DFT results

Compound	Case	Method	Remark	Quadrupole coupling C_Q of ⁷¹Ga [MHz]
amorphous InGaZnO4 cooled from the melt at 3 K/ps	Ga atom (bonded to 4 O at 1.80 to 1.91 Å), defect-free, quenched sample 1	r2SCAN with semicore states	such values missed their lab check; a learned potential made the glass	26.6